We ran PBEsol (partly with r2SCAN force constants) + T-matrix and Boltzmann transport on Zr_{In} in ZB indium arsenide (q = +1, n_def = 1 × 10²⁰ cm⁻³, no scattering by free carriers) (remark: the same calculation in r2SCAN missed its lab check on dopants that give free carriers; the host's gap nearly or wholly closes in this functional) and found that its lattice thermal conductivity at 300 K with defect scattering from the mass difference only is 20.1 W/m-K.

When Mo_{Si} in 3C-silicon carbide (q = +2, n_def = 1 × 10²⁰ cm⁻³, no scattering by free carriers) is calculated with r2SCAN + T-matrix and Boltzmann transport (remark: this method missed its lab check on dopants that give free carriers; the defect's scattering is probably a little low; may not be converged in the phonon mesh), the κL (300 K, boundary MFP 20 nm) is 28.3 W/m-K, the κL (300 K, boundary MFP 100 nm) is 57.7 W/m-K and the κL (300 K, boundary MFP 1000 nm) is 92.1 W/m-K.

We ran r2SCAN + T-matrix and Boltzmann transport on Cr_{Al} in wurtzite aluminum nitride (charge state +1, 2 unpaired electrons, free-carrier scattering neglected, defect concentration 1 × 10²⁰ cm⁻³, directionally averaged) (remark: this method missed its lab check on dopants that give free carriers; the defect's scattering is probably a little low; leaves out scattering by the defect's spin or reorientation) and found that its lattice thermal conductivity κL at 300 K including only the force-constant perturbation of the defect is 290 W/m-K.

We ran r2SCAN + T-matrix and Boltzmann transport on Zn_{Al} in corundum (aluminum oxide) (-1 charge state, 1 × 10²⁰ defects per cm³, excluding scattering by free carriers, isotropic average) (remark: this method missed its lab check on dopants that give free carriers; the defect's scattering is probably a little low) and found that its lattice thermal conductivity κL at 300 K including only the force-constant perturbation of the defect is 36.2 W/m-K.

When Y_{Zn} in wurtzite zinc oxide (P63mc, no. 186) (charge state +1, free-carrier scattering neglected, directionally averaged) is calculated with HSE06 (partly with r2SCAN force constants) + T-matrix and Boltzmann transport (remark: the same calculation in r2SCAN missed its lab check on dopants that give free carriers; the defect's scattering is probably a little low), the 300 K lattice thermal conductivity at a defect density of 1E17 cm-3 is 54.1 W/m-K, the κ_lat(300 K) at a defect concentration of 1×10¹⁸ cm⁻³ is 53.4 W/m-K, the phonon thermal conductivity at 300 K and a defect density of 1 × 10¹⁹ cm⁻³ is 49.4 W/m-K, the lattice heat conductivity for 1 × 10²⁰ defects per cubic centimetre at 300 K is 35.8 W/m-K and the phononic thermal conductivity at 300 K with 1 × 10²¹ defects per cubic centimetre is 16.2 W/m-K.

When Y_{Si} in β-silicon nitride (charge state -1, free-carrier scattering neglected, directionally averaged) is calculated with HSE06 (partly with r2SCAN force constants) + T-matrix and Boltzmann transport (remark: the same calculation in r2SCAN missed its lab check on dopants that give free carriers; the defect's scattering is probably a little low; rough, as it's largely extrapolated to long waves; this method makes the pure crystal's conductivity far too high), the phononic thermal conductivity at 300 K with 1 × 10²¹ defects per cubic centimetre is 17.9 W/m-K.

When H_{Sb} in zincblende aluminum antimonide (net charge -2, off-centre H in the optimised geometry, akin to an interstitial with an adjacent vacancy, scattering by mobile carriers omitted) is calculated with HSE06 (partly with r2SCAN force constants) + T-matrix and Boltzmann transport (remark: the same calculation in r2SCAN missed its lab check on dopants that give free carriers; the defect's scattering is probably a little low; from a small supercell, whose images affect the defect strongly; rough, as an atom is too loosely held to be harmonic), the 300 K lattice thermal conductivity at a defect density of 1E17 cm-3 is 66.7 W/m-K, the κ_lat(300 K) at a defect concentration of 1×10¹⁸ cm⁻³ is 56.8 W/m-K, the phonon thermal conductivity at 300 K and a defect density of 1 × 10¹⁹ cm⁻³ is 30.0 W/m-K and the lattice heat conductivity for 1 × 10²⁰ defects per cubic centimetre at 300 K is 7.70 W/m-K.

We ran PBEsol (partly with r2SCAN force constants) + T-matrix and Boltzmann transport on Au on Sn's site in rutile SnO2 (P42/mnm) (charge +1, no free-carrier scattering, 1e20 defects/cm³, averaged over directions) (remark: the same calculation in r2SCAN missed its lab check on dopants that give free carriers; the defect's scattering is probably a little low) and found that its κL (300 K, boundary MFP 20 nm) is 9.67 W/m-K, its κL (300 K, boundary MFP 100 nm) is 17.3 W/m-K and its κL (300 K, boundary MFP 1000 nm) is 26.1 W/m-K.

When N_{i} in carbon (Fd-3m, no. 227) (defects of charge -1, ignoring scattering from mobile carriers) is calculated with PBEsol (partly with r2SCAN force constants) + T-matrix and Boltzmann transport (remark: the same calculation in r2SCAN missed its lab check on dopants that give free carriers; from a small supercell, whose images affect the defect strongly), the 300 K lattice thermal conductivity at a defect density of 1E17 cm-3 is 2310 W/m-K, the κ_lat(300 K) at a defect concentration of 1×10¹⁸ cm⁻³ is 2230 W/m-K, the phonon thermal conductivity at 300 K and a defect density of 1 × 10¹⁹ cm⁻³ is 1770 W/m-K, the lattice heat conductivity for 1 × 10²⁰ defects per cubic centimetre at 300 K is 889 W/m-K and the phononic thermal conductivity at 300 K with 1 × 10²¹ defects per cubic centimetre is 384 W/m-K.

We ran HSE06 (partly with r2SCAN force constants) + T-matrix and Boltzmann transport on Ge_{Be} in wurtzite beryllium oxide (P63mc, no. 186) (+2 charge state, 1 × 10²⁰ defects per cm³, excluding scattering by free carriers, isotropic average) (remark: the same calculation in r2SCAN missed its lab check on dopants that give free carriers; the defect's scattering is probably a little low) and found that its κL (300 K, boundary MFP 20 nm) is 42.8 W/m-K, its κL (300 K, boundary MFP 100 nm) is 86.7 W/m-K and its κL (300 K, boundary MFP 1000 nm) is 127 W/m-K.

We ran PBEsol (partly with r2SCAN force constants) + T-matrix and Boltzmann transport on Cd_{Ga} in ZB gallium arsenide (q = -1, n_def = 1 × 10²⁰ cm⁻³, no scattering by free carriers) (remark: the same calculation in r2SCAN missed its lab check on dopants that give free carriers; the defect's scattering is probably a little low) and found that its lattice thermal conductivity κL at 300 K including only the force-constant perturbation of the defect is 27.0 W/m-K.

When Sn_{Ga} in alpha-gallium(III) oxide (charge state +1, free-carrier scattering neglected, directionally averaged) is calculated with r2SCAN + T-matrix and Boltzmann transport (remark: this method missed its lab check on dopants that give free carriers; the defect's scattering is probably a little low), the 300 K lattice thermal conductivity at a defect density of 1E17 cm-3 is 16.3 W/m-K, the κ_lat(300 K) at a defect concentration of 1×10¹⁸ cm⁻³ is 16.3 W/m-K, the phonon thermal conductivity at 300 K and a defect density of 1 × 10¹⁹ cm⁻³ is 16.3 W/m-K, the lattice heat conductivity for 1 × 10²⁰ defects per cubic centimetre at 300 K is 15.7 W/m-K and the phononic thermal conductivity at 300 K with 1 × 10²¹ defects per cubic centimetre is 12.5 W/m-K.

When Al_{Mg} in magnesium oxide (Fm-3m, no. 225) (q = +1, n_def = 1 × 10²⁰ cm⁻³, no scattering by free carriers) is calculated with HSE06 (partly with r2SCAN force constants) + T-matrix and Boltzmann transport (remark: the same calculation in r2SCAN missed its lab check on dopants that give free carriers; the defect's scattering is probably a little low), the lattice thermal conductivity κL at 300 K including only the force-constant perturbation of the defect is 50.2 W/m-K.

When Mg_{Al} in zincblende aluminum phosphide (q = -1, n_def = 1 × 10²⁰ cm⁻³, no scattering by free carriers) is calculated with HSE06 (partly with r2SCAN force constants) + T-matrix and Boltzmann transport (remark: the same calculation in r2SCAN missed its lab check on dopants that give free carriers; the defect's scattering is probably a little low), the lattice thermal conductivity κL at 300 K including only the force-constant perturbation of the defect is 73.4 W/m-K.

We ran HSE06 (partly with r2SCAN force constants) + T-matrix and Boltzmann transport on O on P's site in zinc-blende GaP (F-43m) (charge +1, no free-carrier scattering, 1e20 defects/cm³) (remark: the same calculation in r2SCAN missed its lab check on dopants that give free carriers; the defect's scattering is probably a little low) and found that its κL (300 K, boundary MFP 20 nm) is 6.58 W/m-K, its κL (300 K, boundary MFP 100 nm) is 13.5 W/m-K and its κL (300 K, boundary MFP 1000 nm) is 22.4 W/m-K.

We ran HSE06 (partly with r2SCAN force constants) + T-matrix and Boltzmann transport on Sb on Zr's site in monoclinic ZrO2 (P21/c) (charge +1, no free-carrier scattering, 1e20 defects/cm³, averaged over directions) (remark: the same calculation in r2SCAN missed its lab check on dopants that give free carriers; the defect's scattering is probably a little low; the host's anharmonic force constants fit less well than usual) and found that its κL (300 K, boundary MFP 20 nm) is 4.64 W/m-K, its κL (300 K, boundary MFP 100 nm) is 6.48 W/m-K and its κL (300 K, boundary MFP 1000 nm) is 8.38 W/m-K.

When a vacant O lattice site in m-hafnia (three-coordinate oxygen site, charge state 0, defect density 1 × 10^20 cm^-3, orientationally averaged) is calculated with PBEsol (partly with r2SCAN force constants) + T-matrix and Boltzmann transport (remark: the same calculation in r2SCAN missed its lab check; the host's anharmonic force constants fit less well than usual; a lower structure may have been missed; this charge state may not be the stable one), the κL (300 K, boundary MFP 20 nm) is 4.93 W/m-K, the κL (300 K, boundary MFP 100 nm) is 7.47 W/m-K and the κL (300 K, boundary MFP 1000 nm) is 10.3 W/m-K.

We ran PBEsol (partly with r2SCAN force constants) + T-matrix and Boltzmann transport on Sb on Ga's site in wurtzite GaN (P63mc) (charge +2, no free-carrier scattering, 1e20 defects/cm³, averaged over directions) (remark: the same calculation in r2SCAN missed its lab check on dopants that give free carriers; the defect's scattering is probably a little low) and found that its κL (300 K, boundary MFP 20 nm) is 16.7 W/m-K, its κL (300 K, boundary MFP 100 nm) is 39.4 W/m-K and its κL (300 K, boundary MFP 1000 nm) is 80.8 W/m-K.

When S on As's site in zinc-blende AlAs (F-43m) (charge +1, no free-carrier scattering) is calculated with PBEsol (partly with r2SCAN force constants) + T-matrix and Boltzmann transport (remark: the same calculation in r2SCAN missed its lab check on dopants that give free carriers; the defect's scattering is probably a little low), the 300 K lattice thermal conductivity at a defect density of 1E17 cm-3 is 70.5 W/m-K, the κ_lat(300 K) at a defect concentration of 1×10¹⁸ cm⁻³ is 70.1 W/m-K, the phonon thermal conductivity at 300 K and a defect density of 1 × 10¹⁹ cm⁻³ is 66.3 W/m-K, the lattice heat conductivity for 1 × 10²⁰ defects per cubic centimetre at 300 K is 49.1 W/m-K and the phononic thermal conductivity at 300 K with 1 × 10²¹ defects per cubic centimetre is 23.2 W/m-K.

We ran r2SCAN + T-matrix and Boltzmann transport on F on N's site in wurtzite InN (P63mc) (charge +2, no free-carrier scattering, 1e20 defects/cm³, averaged over directions) (remark: this method missed its lab check on dopants that give free carriers; the defect's scattering is probably a little low) and found that its lattice thermal conductivity κL at 300 K including only the force-constant perturbation of the defect is 56.1 W/m-K.

We ran HSE06 (partly with r2SCAN force constants) + T-matrix and Boltzmann transport on N_{O} in indium gallium zinc oxide (R3m, no. 160) (ordered cell, site: O (nearest neighbors 3 Ga, 1 Zn), charge state: -1, carrier scattering excluded, directional avg.) (remark: the same calculation in r2SCAN missed its lab check on dopants that give free carriers; the defect's scattering is probably a little low; the real, disordered material conducts heat much less well) and found that its 300 K lattice thermal conductivity at a defect density of 1E17 cm-3 is 25.4 W/m-K, its κ_lat(300 K) at a defect concentration of 1×10¹⁸ cm⁻³ is 25.4 W/m-K, its phonon thermal conductivity at 300 K and a defect density of 1 × 10¹⁹ cm⁻³ is 25.3 W/m-K, its lattice heat conductivity for 1 × 10²⁰ defects per cubic centimetre at 300 K is 24.4 W/m-K and its phononic thermal conductivity at 300 K with 1 × 10²¹ defects per cubic centimetre is 19.8 W/m-K.

When Al_{B} in zincblende boron phosphide (charge state q = 0) is calculated with r2SCAN + T-matrix and Boltzmann transport (remark: this method missed its lab check), the 300 K lattice thermal conductivity at a defect density of 1E17 cm-3 is 471 W/m-K, the κ_lat(300 K) at a defect concentration of 1×10¹⁸ cm⁻³ is 458 W/m-K, the phonon thermal conductivity at 300 K and a defect density of 1 × 10¹⁹ cm⁻³ is 386 W/m-K, the lattice heat conductivity for 1 × 10²⁰ defects per cubic centimetre at 300 K is 229 W/m-K and the phononic thermal conductivity at 300 K with 1 × 10²¹ defects per cubic centimetre is 94.5 W/m-K.

When Rh_{In} in c-indium(III) oxide (In site with S6 symmetry, neutral charge state, defect concentration 1 × 10²⁰ cm⁻³) is calculated with HSE06 (partly with r2SCAN force constants) + T-matrix and Boltzmann transport (remark: the same calculation in r2SCAN missed its lab check), the lattice thermal conductivity at 300 K with defect scattering from the mass difference only is 12.7 W/m-K and the lattice thermal conductivity κL at 300 K including only the force-constant perturbation of the defect is 12.4 W/m-K.

When N_{O} in rutile germania (P42/mnm, no. 136) (-1 charge state, 1 × 10²⁰ defects per cm³, excluding scattering by free carriers, isotropic average) is calculated with PBEsol (partly with r2SCAN force constants) + T-matrix and Boltzmann transport (remark: the same calculation in r2SCAN missed its lab check on dopants that give free carriers; the defect's scattering is probably a little low), the κL (300 K, boundary MFP 20 nm) is 13.4 W/m-K, the κL (300 K, boundary MFP 100 nm) is 24.0 W/m-K and the κL (300 K, boundary MFP 1000 nm) is 35.9 W/m-K.

We ran PBEsol (partly with r2SCAN force constants) + T-matrix and Boltzmann transport on Ca_{In} in ZB indium phosphide (defects of charge -1, ignoring scattering from mobile carriers) (remark: the same calculation in r2SCAN missed its lab check on dopants that give free carriers; the defect's scattering is probably a little low) and found that its 300 K lattice thermal conductivity at a defect density of 1E17 cm-3 is 50.7 W/m-K, its κ_lat(300 K) at a defect concentration of 1×10¹⁸ cm⁻³ is 47.4 W/m-K, its phonon thermal conductivity at 300 K and a defect density of 1 × 10¹⁹ cm⁻³ is 34.2 W/m-K, its lattice heat conductivity for 1 × 10²⁰ defects per cubic centimetre at 300 K is 17.8 W/m-K and its phononic thermal conductivity at 300 K with 1 × 10²¹ defects per cubic centimetre is 7.22 W/m-K.